* Tb(0001) (P6_3/mmc)/TaN(100) (Fm-3m) stack: r2SCAN+rVV10 work of separation (WoS) 2.93 J/m2, shortest interatomic distance across the interface 2.25 Å, contact potential difference (CPD) 0.278 eV
* film of Bi2O2Se(103) (I4/mmm) on GaAs(110) (F-43m): r2SCAN+rVV10 with HSE06 band edges valence band offset of Bi2O2Se with respect to GaAs -0.894 eV, conduction band offset of Bi2O2Se with respect to GaAs -1.25 eV
* SnWO4(110) (Pnna)/SnO2(100) (P4_2/mnm) stack, fit 3: r2SCAN+rVV10 work of separation (WoS) 0.860 J/m2, shortest interatomic distance across the interface 1.99 Å, interface dipole 0.111 eV
* film of SnTe(100) (Fm-3m) on ZnO2H2(101) (P2_12_12_1): r2SCAN+rVV10 with HSE06 band edges valence band offset of SnTe with respect to ZnO2H2 4.66 eV, conduction band offset of SnTe with respect to ZnO2H2 -0.0118 eV
* Mo2B(001) (I4/mcm)/Cu(100) (Fm-3m) stack: r2SCAN+rVV10 work of separation (WoS) 4.63 J/m2, shortest interatomic distance across the interface 2.20 Å, contact potential difference (CPD) 0.300 eV
* InGeSe [R-3m]: r2SCAN+rVV10 theoretical density 5.41 g/cm3, ΔE vs. competing phases 6 meV/atom, energy of cohesion 3.57 eV/atom
* β-AlGaO3/β-AlIn0.5Ga0.5O3 on β-Ga2O3(001): a dielectric-dependent hybrid + spin-orbit coupling (remark: this method failed a lab check: barrier for holes) valence band offset of β-AlGaO3 with respect to β-AlIn0.5Ga0.5O3 -0.172 eV
* Mg(0001) (P6_3/mmc)/AlF3(0001) (R-3c) Schottky contact: r2SCAN+rVV10 with HSE06 band edges (remark: this method failed a lab check: a barrier's change between two metals on one substrate) barrier height ΦBn 2.59 eV, barrier height ΦBp 8.15 eV
* SmRh(110) (Pm-3m)/Bi2MgO6(110) (P4_2/mnm) stack: r2SCAN+rVV10 shortest interatomic distance across the interface 2.01 Å, interface dipole -3.08 eV
* film of Ca2Ta2O7(100) (Fd-3m) on Ca3Ti2O7(100) (Cmc2_1): r2SCAN+rVV10 with HSE06 band edges valence band offset of Ca2Ta2O7 with respect to Ca3Ti2O7 0.313 eV, conduction band offset of Ca2Ta2O7 with respect to Ca3Ti2O7 -0.00746 eV
* Ga2GeSe [I-42d]: r2SCAN+rVV10 cell volume per atom 23.4 Å³/atom
* Pm-3m Ca3SnO(110) on I-42d CuInSe2(110): r2SCAN+rVV10 work of separation (WoS) 1.24 J/m2, shortest interatomic distance across the interface 2.86 Å, interface dipole -2.14 eV
* film of GdAlO3(001) (Pnma) on SrBi2O4(100) (C2/m): r2SCAN+rVV10 with HSE06 band edges (remark: 4f levels left out) valence band offset of GdAlO3 with respect to SrBi2O4 -0.973 eV, conduction band offset of GdAlO3 with respect to SrBi2O4 2.33 eV
* HfIn on HfO2: r2SCAN with HSE06 band edges (remark: a learned potential made the glass; doubtful) barrier height ΦBp 4.15 eV
* Sr3GaN3(0001) (P6_3/m)/ThO2(111) (Fm-3m) stack: r2SCAN+rVV10 work of separation (WoS) 1.03 J/m2, shortest interatomic distance across the interface 2.12 Å, interface dipole -0.752 eV
* GdVO4 [I4_1/amd]: r²SCAN theoretical density 5.48 g/cm3, ΔE vs. competing phases -211 meV/atom, energy of cohesion 6.59 eV/atom [lab value: density = 5.47 g/cm³ (single crystal)]